Calculated properties

At the r2SCAN on r2SCAN+rVV10 geometries level, intact adsorbed AlMe2Cl on NH2/NH-terminated a-Si3N4 (4.3 NH2 nm⁻², 4.3 NH nm⁻²) (coverage 0.86 per nm²) (remark: one small patch, and a learned potential made the glass; the surface is metastable, as it has a lower form) shows a vacuum level (VL) shift due to the adsorbate, referenced to the adsorbate-free surface of 1.11 eV.